According to transition-state theory on rev-vdW-DF2//r2SCAN+rVV10, the etch step *RuO + *O → RuO2(g) (the Ru is an adatom, and takes O from the terrace) on O-covered Ru(10$\bar{1}$0) (9.8 O atoms per nm² on the terrace) (surface unit cell of 0.92 nm²) (remark: not checked against measurements; another form of the site takes a further ligand with no barrier; its electronic state is in doubt; r2SCAN+rVV10's magnetism here may be an artefact; the products lie above the transition state) has a log10 of the rate constant of crossing the barrier in s⁻¹ (25 °C) of 10.7, a log10 of the rate constant of crossing the barrier in s⁻¹ (250 °C) of 11.7 and a log10 of the rate constant of crossing the barrier in s⁻¹ (600 °C) of 12.2.
According to r2SCAN molecular dynamics, one impact of a neutral 25 eV Ar atom on bare Si(100)-p(2×2) surface with asymmetric dimers (incident at 55° from the normal, on a line that passes 0.80 Å from Si at the top and 1.31 Å from Si 1.4 Å below the top, slab at 0 K) (remark: one trajectory, not a mean) has a greatest depth of the Ar (below the host's highest atom, negative above it) of -1.01 Å, a closest approach of the projectile to any Si atom of 1.63 Å and a greatest recoil energy of any of the slab's Si atoms of 9.98 eV.
According to DD-PBE0 on HSE06 geometries, a S-on-O substitution neighboring a vacancy on the O sublattice in quartz (SiO$_{2}$) in P3$_{2}$21, no. 154 (charge +1, spin 1/2, about C1 symmetry, nucleus: Si with 3 O at 1.61 to 1.62 Å and 1 S at 2.10 Å, 3.45 Å from the atom with the most spin) (remark: this charge is never the stable one) has a net spin on the atom (in its Voronoi cell) of 0.017 electrons.
At the r2SCAN on HSE06 geometries level, a Ge-on-Al substitution neighboring a Hf-on-Al substitution in alpha-Al$_{2}$O$_{3}$ (q = -1, S = 1/2, approximately C3 symmetry) shows a net spin on all the Al atoms of 0.02 electrons, a net spin on all the Ge atoms of 0.44 electrons, a net spin on all the Hf atoms of 0.15 electrons and a net spin on all the O atoms of 0.40 electrons.
According to r2SCAN-D4/SMD//B3LYP-D4, aqueous Ge-O scission with OH⁻ as the etching species (Ge(OGeH$_{3}$)$_{2}$(OH)-OGeH$_{3}$ cluster for GeO$_{2}$) (3 additional explicit H₂O, etchant at 1 mol L⁻¹, associative reaction path) (remark: this method missed its lab check) has a Gibbs energy of the reactant complex relative to the separated reactants (25 °C) of -8.6 kJ/mol, a Gibbs energy of the first transition state relative to the separated reactants (Ge-O forms and 2 H transfers, 25 °C) of 27.3 kJ/mol, a Gibbs energy of the intermediate relative to the separated reactants (adduct, 25 °C) of -11.3 kJ/mol, a Gibbs energy of the second transition state relative to the separated reactants (Ge-O breaks, 25 °C) of 19.8 kJ/mol and a Gibbs energy of the product complex relative to the separated reactants (25 °C) of -7.0 kJ/mol.
At the r2SCAN meta-GGA level, the 20 O atoms (those within 4 Å of the defect) at an O vacancy with one H 3.5 Å away (charge -1; as H on metal; the missing O was bonded to 2 In and 1 Ga; the metals nearest to the vacant site are In at 1.7 Å, In at 1.8 Å, In at 2.1 Å, In at 3.0 Å and In at 3.6 Å) in amorphous phase of In-Ga-Zn-O with 4:1:1 cation stoichiometry (remark: not checked against measurements; a learned potential made the glass; it may ionize in a larger cell; metals trap two of the electrons, and in HSE06 such forms are almost never as stable as charge +1; without the cell's charged background, about 0.2 eV higher per unit of positive charge) shows a mean initial-state O 1s binding-energy shift (relative to the same atoms without the defect) of -0.05 eV.
According to optB88-vdW//rev-vdW-DF2, Hacac adsorbed on Co/Si-terminated CoSi2(110) (Hacac: acetylacetone (enol)) (remark: the same calculation in rev-vdW-DF2 missed its lab check) has an adsorption energy (negative if bound) of -1.63 eV and a formation energy (against CH4(g), H2O(g) and H2(g)) of 3.60 eV.
According to HSE06 (partly with r2SCAN force constants) + T-matrix and Boltzmann transport, Cd on Si's site in 4H-SiC in P63mc (4H polytype, hexagonal (h) Si site, charge +1, 3 unpaired electrons, no free-carrier scattering, 1e20 defects/cm³) (remark: the same calculation in r2SCAN missed its lab check on dopants that give free carriers; the defect's scattering is probably a little low; leaves out scattering by the defect's spin or reorientation; from a small supercell, whose images affect the defect strongly) has a lattice thermal conductivity at 300 K (perpendicular to c) of 168 W/(m K) and a lattice thermal conductivity at 300 K (along c) of 148 W/(m K).
According to ωB97X-D3(BJ), the metathesis reaction SnH$_{3}$(CH$_{3}$) + AlH$_{3}$ → SnH$_{4}$ + AlH$_{2}$(CH$_{3}$) in the gas phase has a reaction entropy at 298 K and 1 bar of 8.0 J/(mol K) and a zero-point contribution to the reaction enthalpy of -1.4 kJ/mol.
At the DD-r2SCAN level, a Mg-on-Hf substitution neighboring a Mg-on-Hf substitution in HfO$_{2}$ in Pca2$_{1}$, no. 29 (global-minimum configuration found for each charge state) (remark: not checked against measurements) shows a lowest principal value of the elastic dipole (positive if it expands the crystal) (charge -2, Fermi level at the valence band top) of -2.8 eV, a middle principal value of the elastic dipole (positive if it expands the crystal) (charge -2, Fermi level at the valence band top) of 9.2 eV and a highest principal value of the elastic dipole (positive if it expands the crystal) (charge -2, Fermi level at the valence band top) of 13.4 eV.
At the DD-PBE0 on HSE06 geometries level, Ca on Al's site next to Sc on Al's site in wurtzite AlN in P63mc (charge +1, spin 1, about Cs symmetry, nucleus: Sc with 4 N at 2.02 to 2.08 Å, part of the defect, 4.7 Å from the atom with the most spin) (remark: not checked against measurements) shows a quadrupole coupling eQVzz/h of ⁴⁵Sc of -12.9 MHz.
According to r2SCAN meta-GGA, decohesion between adjacent (10$\bar{1}$0) planes in LiNbO$_{3}$ in R3c, no. 161 (LiNbO3-type structure, a corrugated cut whose sides interlock by 0.24 Å, with O outermost on one side and Li and O on the other) has a traction (at a rigid opening of 0.15 Å) of 20.1 GPa, a traction (at a rigid opening of 0.3 Å) of 30.9 GPa, a traction (at a rigid opening of 0.45 Å) of 35.8 GPa, a traction (at a rigid opening of 0.55 Å) of 36.4 GPa, a traction (at a rigid opening of 0.6 Å) of 36.3 GPa and a traction (at a rigid opening of 0.8 Å) of 33.6 GPa.
At the G0W0@ωB97X-D3(BJ)//ωB97X-D3(BJ) level, gaseous Ir(hfac)(CO)2 (name: dicarbonyl(hexafluoroacetylacetonato)iridium) (remark: not checked against measurements) shows a binding energy of occupied level 31 (counted from the highest, with levels of like energy grouped) of 25.0 eV, a binding energy of occupied level 32 (counted from the highest, with levels of like energy grouped) of 26.1 eV, a binding energy of occupied level 33 (counted from the highest, with levels of like energy grouped) of 33.3 eV, a binding energy of occupied level 34 (counted from the highest, with levels of like energy grouped) of 35.2 eV and a binding energy of occupied level 35 (counted from the highest, with levels of like energy grouped) of 38.6 eV.
At the PBEsol on r2SCAN geometries level, dissolved Ta in NbSi2 in P6222 (rich limits set by the pure elements or spontaneous vacancies, ignoring other compounds) (remark: not checked against measurements) shows an equilibrium activation energy of diffusion as an interstitial, from its most stable site (Nb-rich) of 5.46 eV and an equilibrium activation energy of diffusion as an interstitial, from its most stable site (Si-rich) of 7.43 eV.
According to transition-state theory on r2SCAN+rVV10, a Pb adatom on W(100) (remark: this method missed its lab check on barriers; the slab's magnetism may be an artefact) has a rate per path of hopping in the second easiest direction (25 °C) of 8.6e-09 s⁻¹, a rate per path of hopping in the second easiest direction (100 °C) of 0.00012 s⁻¹, a rate per path of hopping in the second easiest direction (250 °C) of 5.8 s⁻¹ and a rate per path of hopping in the second easiest direction (400 °C) of 2400 s⁻¹.
At the HSE06 on r2SCAN geometries level, an O atom (bonded to 1 In, 1 Ga and 2 Zn; 2.79 Å from the defect) at interstitial H (charge -1; as a hydroxyl; nearest metals Zn at 2.3 Å, In at 2.6 Å, Ga at 2.8 Å, In at 2.9 Å and Zn at 3.0 Å) in amorphous phase of In-Ga-Zn-O with 5:1:3 cation stoichiometry (remark: such values missed their lab check; a learned potential made the glass; it may ionize in a larger cell; metals trap two of the electrons, and in HSE06 such forms are almost never as stable as charge +1) shows a quadrupole coupling C_Q of ¹⁷O of -2.61 MHz.
At the harmonic transition-state theory on r2SCAN+rVV10//rev-vdW-DF2 level, the step SiBrN(CH$_{3}$)$_{2}$* → N(CH$_{3}$)$_{2}$* + SiBr* on the tetragonal polymorph of MoSi$_{2}$, (110) facet, Mo/Si-terminated (remark: the same calculation in rev-vdW-DF2 missed its lab check on barriers) shows a log10 of the forward rate constant in s⁻¹ (200 °C) of 3.2, a log10 of the forward rate constant in s⁻¹ (300 °C) of 5.0, a log10 of the forward rate constant in s⁻¹ (400 °C) of 6.3 and a log10 of the backward rate constant in s⁻¹ (300 °C, per site at unit coverages) of 7.5.
According to ωB97X-D3(BJ), the gas-phase oxidative addition of CH$_{4}$ to IrH(CO)$_{3}$ to form IrH$_{2}$(CH$_{3}$)(CO)$_{3}$ has a Hirshfeld charge on the Ir in the product of 0.05 e.
According to r2SCAN meta-GGA, an O atom (bonded to 2 In and 1 Ga at 1.87 to 2.14 Å) in amorphous phase of In-Ga-Zn-O with 2:3:1 cation stoichiometry (sample 3, generated by quenching, no defect introduced) (remark: such values missed their lab check; a learned potential made the glass) has a quadrupole coupling C_Q of ¹⁷O of 3.79 MHz and a field-gradient asymmetry η of 0.26.
At the rev-vdW-DF2 level, C_Se in the top Se plane paired with the nearest-site C_Se in the bottom plane of free-standing ML 2H-WSe$_{2}$ (remark: not checked against measurements) shows a formation energy when neutral (from graphite and solid Se) of 5.72 eV.
At the r2SCAN+rVV10 with HSE06 band edges level, a Ba-on-As substitution in As$_{2}$Se$_{3}$ in C2/m, no. 12 (4i lattice site, nearest-neighbour shell of 6 Se atoms, mean separation 2.68 Å) (remark: this method missed its lab check) shows a transition level above valence band (+1/-1) of 0.21 eV and a transition level below conduction band (+1/-1) of 0.85 eV.
At the ωB97M-V//ωB97X-D3(BJ) level, the gas-phase dissociative ionization e⁻ + LaH(iPr)2 → La(iPr)2 + H⁺ + 2 e⁻ (remark: not checked against measurements) shows a thermochemical threshold energy at 0 K of 16.54 eV.
According to r2SCAN molecular dynamics, one impact of a neutral 25 eV F atom on free-standing single-layer hexagonal BN (normal incidence, aimed 0.1 Å from the highest B atom, on a line passing 0.10 Å from an B at the top and 1.38 Å from an N at the top, slab at 0 K, depths below the host's highest atom, negative above it) (remark: one trajectory, not a mean) has a distance from the projectile to its nearest atom (at 0.6 fs) of 3.06 Å, a distance from the projectile to its nearest atom (at 4.5 fs) of 2.43 Å, a distance from the projectile to its nearest atom (at 8.4 fs) of 1.78 Å, a distance from the projectile to its nearest atom (at 12.3 fs) of 1.12 Å, a distance from the projectile to its nearest atom (at 14.7 fs) of 0.92 Å and a distance from the projectile to its nearest atom (at 28.1 fs) of 2.06 Å.
At the RPBE level, Si substituting for Co at the coincidence interface of B20 CoSi(001) with Ta-terminated WC-type TaN(0001) (one antisite atom per 1.54 nm², matched at 8:21 surface cells, rotated by 0°, TaN strained by -0.5% and -1.5%) (remark: the same calculation in r2SCAN missed its lab check; an idealized interface, with no sites tried inside the TaN; the interface was relaxed in a higher electronic state; the host has moments that may be an artifact; the conductor would break within itself first) shows a Rice-Wang change in the work of separation per antisite atom (negative if embrittling) (antisite atom on the TaN fracture surface) of -1.04 eV.